compound & space group & method & result \\
\hline
LiTh$_2$N$_3$ & Immm, #71 & r2SCAN+rVV10 & density ρ 9.86 g/cm3; formation energy ΔE$_{cp}$ relative to the most competing phases 63 meV per atom; E$_{coh}$ 6.38 eV/atom \\
TlAu(SO$_4$)$_2$ & C2/m, #12 & r2SCAN+rVV10 & density ρ 5.96 g/cm3; formation energy ΔE$_{cp}$ relative to the most competing phases -4 meV per atom; E$_{coh}$ 4.08 eV/atom \\
SrAlSi & P63/mmc & GGA-PBEsol & density ρ 3.27 g/cm3; DOS at the Fermi level 0.43 per eV per atom \\
antiperovskite Sm$_3$SnC & - & GGA-PBEsol & density ρ 7.93 g/cm3; DOS at the Fermi level 0.39 per eV per atom \\